Calculated properties

Q: What does LAK on r²SCAN geometries give for a Ga atom (bonded to 5 O at 1.89 to 2.19 Å) in amorphous In-Ga-O with In:Ga = 1:1 (defect-free quenched configuration #8) (remark: such values missed their lab check; a learned potential made the glass)?
A: The C_Q (e²qQ/h) of ⁷¹Ga is -20.4 MHz.

Task: estimate the LAK on r²SCAN geometries result for a Ga atom (bonded to 4 O; 3.09 Å from the defect) at an O vacancy (charge +2; the missing O was bonded to 2 Ga and 1 Zn; nearest metals Ga at 2.1 Å, Zn at 2.1 Å, Ga at 2.5 Å, Zn at 2.8 Å and Ga at 3.1 Å) in amorphous Ga-Zn oxide (Ga:Zn = 2:1) (remark: such values missed their lab check; a learned potential made the glass; includes a lasting rearrangement of the glass).
Answer: C_Q (e²qQ/h) of ⁷¹Ga 24.1 MHz

Q: What does HSE06 on r²SCAN geometries give for a Ga atom (bonded to 5 O; to 4 O without the defect; 3.02 Å from the defect) at an O vacancy with one H 3.9 Å away (charge -1; as H on metal; the missing O was bonded to 1 In and 2 Ga; the metals nearest to the vacant site are In at 1.4 Å, Ga at 1.7 Å, Zn at 2.2 Å, Ga at 2.8 Å and Zn at 3.6 Å) in amorphous In-Ga-Zn-O (In:Ga:Zn = 1:2:1) (remark: such values missed their lab check; a learned potential made the glass; metals trap two of the electrons, and in HSE06 such forms are almost never as stable as charge +1)?
A: The C_Q (e²qQ/h) of ⁷¹Ga is -13.1 MHz.

Task: estimate the HSE06 on r²SCAN geometries result for a Ga atom (bonded to 4 O; 3.60 Å from the defect) at an O vacancy with one H 4.8 Å away (charge -1; as H on metal; the missing O was bonded to 1 In and 2 Zn; the metals nearest to the vacant site are In at 1.4 Å, Zn at 2.0 Å, Zn at 2.5 Å, Zn at 3.1 Å and Zn at 3.3 Å) in amorphous In-Ga-Zn-O (In:Ga:Zn = 1:1:2) (remark: such values missed their lab check; a learned potential made the glass; metals trap two of the electrons, and in HSE06 such forms are almost never as stable as charge +1).
Answer: C_Q (e²qQ/h) of ⁷¹Ga 28.3 MHz